Simulation summary

At the r²SCAN level, Ba$_4$Hf$_3$O$_{10}$ in I4/mmm shows a net magnetic moment of 0.00 μB per atom. According to HSE06+D3, W$_3$B$_2$S$_9$ in P$\bar{6}$2m has a net magnetic moment of 0.00 μB per atom. At the PBEsol level, La$_3$Pd$_{20}$Ge$_6$ in Fm$\bar{3}$m shows a net magnetic moment of 0.00 μB per atom. According to r²SCAN, Mg30Pt17Zn2 in P-4m2 has a net magnetic moment of 0.00 μB per atom. According to r2SCAN+rVV10, CuGaTe$_2$ in Pna2$_1$ has a net magnetic moment of 0.00 μB per atom. According to r²SCAN, MnFeSi in Pnma has a net magnetic moment of 1.68 μB per atom. At the r²SCAN level, Sr$_3$Ni$_3$GeP$_2$ in Cmc2$_1$ shows a net magnetic moment of 0.00 μB per atom. According to r2SCAN+rVV10, MoAs$_{23}$Te$_{24}$Se$_{23}$Br in P1 has a net magnetic moment of 0.00 μB per atom. At the r²SCAN level, KMoO$_3$F in P2$_1$/m shows a net magnetic moment of 0.00 μB per atom. According to r²SCAN, Zr3Ru4Al12 in P63/mmc has a net magnetic moment of 0.00 μB per atom. At the r2SCAN+rVV10 level, CsBiO$_2$ in C2/c shows a net magnetic moment of 0.00 μB per atom. At the B3LYP level, K$_{23}$In(CN$_2$)$_{12}$ in Cm shows a net magnetic moment of 0.00 μB per atom.